Calculated properties

## H2 on the (10-15) face of ruthenium precovered by N,N′-dimethylacetamidinate at 2.4 per nm², 1.69 nm² cell, Me-amd: N,N'-dimethylacetamidinate
rev-vdW-DF2 results
remark: this method missed its lab check on clean surfaces; an adsorbed state may be short-lived; it may split as it lands; the clean surface's cell may differ in width
adsorption energy relative to that on the clean surface (positive = destabilized): 0.17 eV